Simulation summary

Compound	Case	Functional	Remark	C 1s BE shift from C with 4 bonded H neighbors in CH4 vapor (WF of the adsorbate-free surface added) [eV]
pristine molybdenum (110) substrate	C atom (bonded to H and 2 C, and to 2 Mo of the surface) of intact adsorbed CoCp2, areal coverage of 0.89 per square nanometer	RPBE ΔSCF on r2SCAN+rVV10 geometries	not checked against measurements; partly dissociated, with a bond stretched by over 18%	-2.24